compound; symmetry; system; theory; result
Mg3Si2O5(OH)4; P31m; holes; HSE06 + SOC; "highest power factor over relaxation time (300 K) 17 ×10¹⁰ W/(m K² s); highest power factor over relaxation time (600 K) 30 ×10¹⁰ W/(m K² s); highest power factor over relaxation time (900 K) 38 ×10¹⁰ W/(m K² s)"
BaAu₂SiSe₃S; P1, No. 1; -; r2SCAN; "powder d 9.72 pm/V; largest d with pump and harmonic polarised alike 16.6 pm/V; Miller ratio 0.055 pm/V"